DFT results

C7H9LiO9S [P-1] | r2SCAN+rVV10 | elastic constant C44 21.5 GPa | elastic constant C55 5.9 GPa | elastic constant C66 5.3 GPa | elastic constant C14 7.2 GPa | elastic constant C15 -2.5 GPa | elastic constant C16 -2.2 GPa
Y3MnO7 [C2221] | r2SCAN+U | elastic constant C11 242 GPa | elastic constant C12 91.7 GPa | elastic constant C13 112 GPa | elastic constant C22 245 GPa | elastic constant C23 119 GPa | elastic constant C33 283 GPa
monoclinic CaSr2Ba3O6 [C2/m, No. 12] | r2SCAN | elastic constant C11 142 GPa | elastic constant C12 53.4 GPa | elastic constant C13 54.9 GPa | elastic constant C22 142 GPa | elastic constant C23 54.9 GPa | elastic constant C33 153 GPa
orthorhombic SnInMgLa [Pmmm, No. 47] | r2SCAN | elastic constant C44 32.7 GPa | elastic constant C55 32.2 GPa | elastic constant C66 38.8 GPa